Calculations on AsO₂ in Pmna (pressurized to 6 GPa) with LDA yield a density of states within about 0.4 eV of the Fermi level of 0.023 states/eV per atom.
Calculations on C₈CoRu₃Sc₄ in I4̄2m (pressurized to 3 GPa) with r2SCAN yield a density of states within about 0.4 eV of the Fermi level of 0.414 states/eV per atom.
Calculations on Ca₃O₉Sc₂Zr in P3̄m1 with PBEsol yield a density of states within about 0.4 eV of the Fermi level of 0.731 states/eV per atom.
Calculations on CuIr₃Zn₄ in Fmmm with WC yield a density of states within about 0.4 eV of the Fermi level of 0.429 states/eV per atom.
With LDA+SOC, we obtain for NbMo3Se3Te5 in P3m1 a density of states within about 0.4 eV of the Fermi level of 0.296 states/eV per atom.
Calculations on Co₃FeMnNi₃ in Cccm (+2% equibiaxial strain in (001), other strain components zero) with HSE06 yield a density of states within about 0.4 eV of the Fermi level of 0.267 states/eV per atom, a spin polarisation near the Fermi level of -17.39 % and a largest spin moment on one atom of 3.905 μB.
With r2SCAN, we obtain for Au₆O₇Si₂ in C2/m (lattice fixed to that of Ag₆Si₂O₇) a density of states within about 0.4 eV of the Fermi level of 0.141 states/eV per atom.
With HSE06, we obtain for S₇Sn₃TeZr in P3m1 (+1.6% axial strain along [11̄00] at fixed cross-section) a density of states within about 0.4 eV of the Fermi level of 0.108 states/eV per atom.
Calculations on Fe₁₄MnSi in Cmmm (+2.25% axial strain along [100] at fixed cross-section) with r2SCAN yield a density of states within about 0.4 eV of the Fermi level of 0.699 states/eV per atom, a spin polarisation near the Fermi level of -16.12 % and a largest spin moment on one atom of 2.609 μB.
Calculations on AgSb2F12 in P-1 (+0.8% biaxial strain in the (001) plane) with r2SCAN+D3(BJ) (remark: doubtful: the average over energy may be far from the value at the Fermi level itself, and can even change the other way) yield a density of states within about 0.4 eV of the Fermi level of 0.209 states/eV per atom.
With r2SCAN, we obtain for CoPd5 in P-62m (spins parallel) a density of states within about 0.4 eV of the Fermi level of 1.046 states/eV per atom, a spin polarisation near the Fermi level of -62.78 % and a largest spin moment on one atom of 2.438 μB.
With PBEsol, we obtain for Hf₂MoN₆Nb₃ in Amm2 ((001) biaxial strain, ε = -2%) a density of states within about 0.4 eV of the Fermi level of 0.361 states/eV per atom, an energy relative to the unstrained cell of 17.81 meV/atom and a mean in-plane stress, positive in tension of -13.52 GPa.
Calculations on Zr8CoNiGa2 in P422 with AM05 yield a density of states within about 0.4 eV of the Fermi level of 1.308 states/eV per atom.
With OFR2, we obtain for Fe₂Pd₅Pt₂ in C2/m (spins antiparallel between neighbouring (010) planes) a density of states within about 0.4 eV of the Fermi level of 0.963 states/eV per atom and a largest spin moment on one atom of 3.227 μB.
With PBEsol, we obtain for B₂Mn₆Si in Immm ((100) biaxial strain, ε = -0.8%) a density of states within about 0.4 eV of the Fermi level of 1.094 states/eV per atom, an energy relative to the unstrained cell of 2.119 meV/atom and a mean in-plane stress, positive in tension of -4.496 GPa.
Calculations on CaCoMoO₆Sr in P4₂/m with GAM yield a density of states within about 0.4 eV of the Fermi level of 0.314 states/eV per atom, a spin polarisation near the Fermi level of -99.24 % and a largest spin moment on one atom of 2.645 μB.
Calculations on Ge5Se7 in C2/m with HLE17 yield a density of states within about 0.4 eV of the Fermi level of 0.318 states/eV per atom.
With LDA, we obtain for FeIr₃ in Pm3̄m (uniaxial strain ∥ [001]: -1.6%) a density of states within about 0.4 eV of the Fermi level of 1.114 states/eV per atom and a largest spin moment on one atom of 2.111 μB.
Calculations on AuIn₂ in Pnma ((100) biaxial strain, ε = +0.8%) with AM05 yield a density of states within about 0.4 eV of the Fermi level of 0.393 states/eV per atom.
With PBEsol, we obtain for W6CoPtNi4 in Amm2 (-1.5% biaxial strain in the (100) plane) a density of states within about 0.4 eV of the Fermi level of 0.780 states/eV per atom, an energy relative to the unstrained cell of 11.89 meV/atom and a mean in-plane stress, positive in tension of -9.791 GPa.
With AM05, we obtain for In5BP6 in C2/m a density of states within about 0.4 eV of the Fermi level of 0.350 states/eV per atom.
With LDA, we obtain for Co₃RuSi₈ in Cmmm (pressurized to 12 GPa) a density of states within about 0.4 eV of the Fermi level of 0.378 states/eV per atom.
With r2SCAN, we obtain for GaPt₄SnY₄ in P4/mbm a density of states within about 0.4 eV of the Fermi level of 0.527 states/eV per atom and an energy relative to the P4/m order of -1.394 meV/atom.
With BEEF-vdW, we obtain for CdPb₂SnTe₄ in Imma (Imma site ordering, fraction of unlike pairs = 62%) (remark: doubtful) a density of states within about 0.4 eV of the Fermi level of 0.123 states/eV per atom.